Simulation summary

Q: What does rev-vdW-DF2 give for CH<sub>3</sub>CHOH on EtCp-precovered Mo(110) (2.3 EtCp/nm²) (1.75 nm² cell)?
A: The O-H bond length of the adsorbed species is 0.98 Å.